SiHCl3 adsorbed on Si(110), with one H on each top Si atom, coverage 0.80 per nm², intact by r2SCAN+rVV10 (remark: not checked against measurements) => adsorption energy (negative if bound) -0.28 eV
otherwise clean AlAs(001)-c(4×4)β, reaction C2H5* → H* + C2H4(g) (β-hydride elimination; the group's β H atom goes to the As atom that bore the alkyl) at the two atoms of one dimer (As-C2H5 and bare As), the dimer is the middle one of its block, 1.28 nm² cell by rev-vdW-DF2//r2SCAN+rVV10 (remark: not checked against measurements; other bonds change too; the surface rearranged as it relaxed) => energy change of reaction, final state = separated products 1.44 eV, reaction energy to the adsorbed products, before desorption 1.23 eV, energy cost of desorbing the gaseous product from the surface 0.21 eV